Simulation summary

| Compound | Case | Functional | Thermopower at 300 K for a doping level of 1e+18 cm⁻³ [μV/K] | Thermopower at 300 K for a doping level of 1e+19 cm⁻³ [μV/K] | Thermopower at 300 K for a doping level of 1e+20 cm⁻³ [μV/K] | Thermopower at 300 K for a doping level of 1e+21 cm⁻³ [μV/K] |
|---|---|---|---|---|---|---|
| anorpiment (As<sub>2</sub>S<sub>3</sub>) | conduction-band electrons | r2SCAN + spin-orbit coupling | -585 | -388 | -200 | -41 |